Calculated properties

At the HSE06-D3//r²SCAN+rVV10 level, Ta(NMe2)5 adsorbed on Si(110), with one H on each top Si atom (molecular adsorption, coverage 0.80 nm⁻²) (remark: not checked against measurements) shows an adsorption energy (negative if bound) of -0.79 eV.
At the r²SCAN+rVV10 level, Mo(NtBu)2(NMe2)2 adsorbed on amorphous HfO2 with 6.7 OH per nm² (molecular adsorption, coverage 0.42 nm⁻²) (remark: not checked against measurements; one small patch, and a learned potential made the glass; at best metastable, as a reacted form is lower in r2SCAN+rVV10) shows an adsorption energy (negative if bound) of -1.70 eV.